Simulation summary

a-HfO2 (6.7 OH/nm²), reaction C5H9O2* + H2O → tBuCOOH + OH* at a full inhibitor layer of pivalic acid (bound by tBuCOOH + OH* → C5H9O2* + H2O; 3.3 per nm²), 1.19 nm² supercell
functional: optB88-vdW//r²SCAN+rVV10
remark: r2SCAN+rVV10 missed its lab check on layers' densities and losses; a higher saddle may lie on the way; includes a rearrangement of the surface; one patch of a glass that a learned potential made
ETS − EIS, with the adsorbed state as initial state (IS): 1.08 eV